Calculated properties

| Formula | Symmetry | Functional | Result |
|---|---|---|---|
| Bi₄O₇ | P1̄, No. 2 | r2SCAN+rVV10 | net magnetic moment 0.00 μB/atom |
| zinc orthoperiodate (Zn₅I₂O₁₂) | R3̄, No. 148 | r2SCAN | calculated band gap 1.34 eV |